{"formula": "SrTi2Nb2O6", "sg": "P4/mmm", "xc": "vdW-DF-cx", "computed ε(lowest unoccupied) − ε(highest occupied) [eV]": 0.000}
{"formula": "Hg2Zn2S3Se", "sg": "Cm", "case": "neutral S interstitial, 32-atom cell", "xc": "vdW-DF3-opt2", "computed ε(lowest unoccupied) − ε(highest occupied) [eV]": 0.135}
{"formula": "Al₂Fe₃Si₃", "sg": "P-1", "case": "selenium incorporated on the silicon sublattice (Se_{Si}) (11-fold site), 1 in every 12 substituted", "xc": "r2SCAN", "computed ε(lowest unoccupied) − ε(highest occupied) [eV]": 0.110}
{"formula": "As₂HfMnO₈", "sg": "I-4m2", "case": "chlorine incorporated on the oxygen sublattice (Cl_{O}) (2-fold site), 1 in every 24 substituted", "xc": "r2SCAN", "remark": "not the ground state", "computed ε(lowest unoccupied) − ε(highest occupied) [eV]": 0.621}
{"formula": "Sn₅SrTe₆", "sg": "C2/m", "case": "aluminum incorporated on the tin sublattice (Al_{Sn}) (site 3 of 3), 1 in every 15 substituted", "xc": "HSE06", "computed ε(lowest unoccupied) − ε(highest occupied) [eV]": 0.000}
{"formula": "Al₂GaN₃", "sg": "P4/nmm", "case": "oxygen incorporated on the nitrogen sublattice (O_{N}) (next to 5 Al and 1 Ga), 1 in every 24 substituted", "xc": "r²SCAN+D3(BJ)", "computed ε(lowest unoccupied) − ε(highest occupied) [eV]": 0.000}
{"formula": "As₂CdSn", "sg": "P-4m2", "xc": "HSE06", "computed ε(lowest unoccupied) − ε(highest occupied) [eV]": 0.000}
{"formula": "AlAs₆In₆Sb", "sg": "R3m", "case": "phosphorus incorporated on the arsenic sublattice (P_{As}) (site 6 of 6), 16.7% P doping", "xc": "SOGGA", "computed ε(lowest unoccupied) − ε(highest occupied) [eV]": 0.000}
{"formula": "ordered GaP₀.₂₅As₀.₆₂₅Sb₀.₁₂₅", "sg": "Pm", "case": "aluminum incorporated on the gallium sublattice (Al_{Ga}) (site 5 of 8), 1 in every 16 substituted", "xc": "PBEsol", "computed ε(lowest unoccupied) − ε(highest occupied) [eV]": 0.049}
{"formula": "F₄OU", "sg": "R3m", "case": "neutral oxygen vacancy (V_{O}), 36-atom supercell", "xc": "HSE06", "computed ε(lowest unoccupied) − ε(highest occupied) [eV]": 0.080, "net magnetic moment of the simulation cell (spin only) [μ_B]": 2, "largest on-site spin moment [μ_B]": 0.841}
{"formula": "BaBiO₆Rh", "sg": "P312", "xc": "HSE06", "computed ε(lowest unoccupied) − ε(highest occupied) [eV]": 1.200, "largest on-site spin moment [μ_B]": 1.046}
{"formula": "As₂In₄NP", "sg": "Pm", "case": "zinc incorporated on the indium sublattice (Zn_{In}) (site 1 of 4), 1 in every 16 substituted", "xc": "r²SCAN+SOC", "computed ε(lowest unoccupied) − ε(highest occupied) [eV]": 0.000}
{"formula": "In₃Mg₂S₈Ti", "sg": "R-3m", "case": "neutral titanium on the magnesium site (Ti_{Mg}), 28-atom supercell", "xc": "HSE06", "computed ε(lowest unoccupied) − ε(highest occupied) [eV]": 0.504, "net magnetic moment of the simulation cell (spin only) [μ_B]": 4, "largest on-site spin moment [μ_B]": 1.433}
{"formula": "BaO₃Zr", "sg": "I4/mcm", "case": "germanium incorporated on the oxygen sublattice (Ge_{O}) (4-fold site), 1 in every 24 substituted", "xc": "revM11", "computed ε(lowest unoccupied) − ε(highest occupied) [eV]": 6.697, "net magnetic moment of the simulation cell (spin only) [μ_B]": 2, "largest on-site spin moment [μ_B]": 0.695}
{"formula": "Hg₇Se₃Te₄", "sg": "Cm", "case": "neutral selenium vacancy (V_{Se}) (site 1 of 3), 42-atom supercell", "xc": "PBEsol", "computed ε(lowest unoccupied) − ε(highest occupied) [eV]": 0.000}
{"formula": "Br₆Na₂TlY", "sg": "R3", "case": "cobalt incorporated on the thallium sublattice (Co_{Tl}), 1 in every 4 substituted", "xc": "PBEsol", "computed ε(lowest unoccupied) − ε(highest occupied) [eV]": 1.178}